DFT results

ruthenium (space group #194), random substitution of ruthenium by titanium, 12.0 defects per 100 lattice sites / r²SCAN on PBEsol geometries / rough share of the projected density of states at the Fermi level (on Ru) 90 % / rough share of the projected density of states at the Fermi level (on Ti) 10 %
amorphous Ta45C30N25, melt-quenched / r²SCAN on PBEsol geometries (remark: some light atoms bonded to each other; a learned potential made the glass) / rough share of the projected density of states at the Fermi level (on Ta) 84 % / rough share of the projected density of states at the Fermi level (on C) 9 % / rough share of the projected density of states at the Fermi level (on N) 7 %
amorphous Ru72W18C10, melt-quenched / r²SCAN on PBEsol geometries (remark: one sample is partly crystalline; a learned potential made the glass) / rough share of the projected density of states at the Fermi level (on Ru) 86 % / rough share of the projected density of states at the Fermi level (on W) 13 % / rough share of the projected density of states at the Fermi level (on C) 1 %
amorphous Ti48B12N40, melt-quenched / r²SCAN on PBEsol geometries (remark: some light atoms bonded to each other; a learned potential made the glass) / rough share of the projected density of states at the Fermi level (on Ti) 90 % / rough share of the projected density of states at the Fermi level (on B) 2 % / rough share of the projected density of states at the Fermi level (on N) 7 %
amorphous Ti36W24N40 (a-Ti36W24N40), formed by rapid cooling of the melt / r²SCAN on PBEsol geometries (remark: its elements have begun to separate, so it may depend on the cell's size; a learned potential made the glass) / rough share of the projected density of states at the Fermi level (on Ti) 54 % / rough share of the projected density of states at the Fermi level (on W) 39 % / rough share of the projected density of states at the Fermi level (on N) 7 %
amorphous Ti48C12N40, melt-quenched / r²SCAN on PBEsol geometries (remark: some light atoms bonded to each other; a learned potential made the glass) / rough share of the projected density of states at the Fermi level (on Ti) 90 % / rough share of the projected density of states at the Fermi level (on C) 2 % / rough share of the projected density of states at the Fermi level (on N) 7 %
nickel monoaluminide (space group #221), random substitution of aluminum by niobium, 2.8 per 100 lattice sites, i.e. 6% of the Al sublattice, ferromagnetic initialization / PBEsol / rough share of the projected density of states at the Fermi level (on Ni) 84 % / rough share of the projected density of states at the Fermi level (on Al) 7 % / rough share of the projected density of states at the Fermi level (on Nb) 10 %
Al3Ru2 (space group #139), N atoms dispersed at random in the lattice interstices, 6.0 defects per 100 lattice sites / r²SCAN on PBEsol geometries / rough share of the projected density of states at the Fermi level (on Al) 11 % / rough share of the projected density of states at the Fermi level (on Ru) 86 % / rough share of the projected density of states at the Fermi level (on N) 4 %
amorphous Ti45W30N25 (a-Ti45W30N25), formed by rapid cooling of the melt / r²SCAN on PBEsol geometries (remark: its elements have begun to separate, so it may depend on the cell's size; a learned potential made the glass) / rough share of the projected density of states at the Fermi level (on Ti) 59 % / rough share of the projected density of states at the Fermi level (on W) 38 % / rough share of the projected density of states at the Fermi level (on N) 3 %
amorphous Ir65Ti35 (a-Ir65Ti35), formed by rapid cooling of the melt / r²SCAN on PBEsol geometries (remark: a learned potential made the glass) / rough share of the projected density of states at the Fermi level (on Ir) 69 % / rough share of the projected density of states at the Fermi level (on Ti) 31 %
CuAl2 (space group I4/mcm), randomly placed Hf atoms on Al sites, 11.9 per 100 lattice sites, or 18% of the Al sites / r²SCAN on PBEsol geometries / rough share of the projected density of states at the Fermi level (on Cu) 38 % / rough share of the projected density of states at the Fermi level (on Al) 21 % / rough share of the projected density of states at the Fermi level (on Hf) 42 %